{"compound": "clean hexagonal La2O3(0001) surface", "system": "top La atom (originally bonded to 6 O) carrying 3 Cl and 1 PMe3 (the surface has 3 H on its O atoms), 1.20 nm² cell", "method": "r²SCAN+rVV10", "remark": "a state may be metastable", "Bader charge on La [e]": 2.09, "summed ligand Bader charge [e]": -2.30, "outward relaxation of the La atom [Å]": 0.76, "shortest La–surface bond length [Å]": 2.32, "remaining surface coordination of the La atom, ligands excluded": 3}
{"compound": "CHCHC(ads) on NiSi2(111) with Si termination", "method": "rev-vdW-DF2", "d_min(C–Si), adsorbate C to surface Si [Å]": 1.86, "d_min(C–Ni), adsorbate C to surface Ni [Å]": 2.04, "max. C-C bond length (adsorbate) [Å]": 1.47, "longest C–H bond in the adsorbed species [Å]": 1.10}
{"compound": "CH3C(CH3)NCH(a) → CH3C(CH2)NCH(a) + H(a) on the Si-terminated (111) face of CoSi2", "method": "r²SCAN+rVV10//rev-vdW-DF2", "remark": "the same calculation in rev-vdW-DF2 missed its lab check", "activation energy from the adsorbed reactant [eV]": 1.04}
{"compound": "amorphous form of InGaZnO4", "system": "O atom (bonded to 2 In and 2 Zn; to 2 In and 1 Zn without the defect; 3.00 Å from the defect) at interstitial H (charge -1; as H on metal; nearest metals In at 1.9 Å, Zn at 2.1 Å, Ga at 2.1 Å, Zn at 2.3 Å and In at 3.1 Å)", "method": "DFT (r2SCAN)", "remark": "such values missed their lab check; a learned potential made the glass; usually not the lowest form at this charge", "¹⁷O NMR quadrupolar coupling parameter C_Q [MHz]": 2.66, "quadrupole asymmetry parameter η": 0.70}
{"compound": "uncovered (110) face of tungsten", "system": "C atom (in C5H5Ru; bonded to H, 2 C and Ru; one of 5 alike) of the adsorbed product of the step RuCp2 → Ru(C5H5)* + C5H5*, coverage 0.88 per nm²", "method": "r²SCAN ΔSCF on r²SCAN+rVV10 geometries", "remark": "its lab check passed, but had no case like this; the product may have lower forms", "C 1s core-level binding energy relative to E_F (calibrated against one experimental peak) [eV]": 284.31}
{"compound": "one Mn atom on free-standing monolayer 1T-HfSe2 with two Se vacancies, one in each face and as close as they can be", "method": "HSE06+rVV10 on r²SCAN+rVV10 geometries", "remark": "not checked against measurements; the top is a crossing of two electronic states; the empty opening is metastable; assumes that the spin changes freely", "through-sheet diffusion barrier from where the atom lands [eV]": 1.38}
{"compound": "amorphous form of In2O3", "system": "O atom (bonded to 3 In; 3.18 Å from the defect) at an O vacancy holding one H (charge +1; as H on metal; the missing O was bonded to 4 In; nearest metals In at 1.9 Å, In at 2.2 Å, In at 2.3 Å, In at 2.5 Å and In at 3.7 Å)", "method": "DFT (r2SCAN)", "remark": "such values missed their lab check; a learned potential made the glass", "¹⁷O NMR quadrupolar coupling parameter C_Q [MHz]": 4.98, "quadrupole asymmetry parameter η": 0.12}
{"compound": "tetragonal P42/nmc HfO2 (100) film sandwiched between Mo(110) electrodes under short-circuit conditions", "system": "8 cation planes thick, clamped to the polar phase's lattice, pseudocubic indices, fourfold axis in the plane along the polar phase's long axis, bcc Mo strained to fit the film, abrupt single-domain model", "method": "PBEsol on r²SCAN+rVV10 geometries", "remark": "not checked against measurements", "relative energy (same capacitor with a polar film = 0) [meV per formula unit]": 68, "part of the energy relative to the polar capacitor that comes from the two interfaces and the field [J/m²]": -0.15}